Calculated properties

We ran DFT-PBEsol on the (001) surface of LiBaGaP2 [C2/m] (8.3 Å film) and found that its calculated smallest direct gap is 0.911 eV.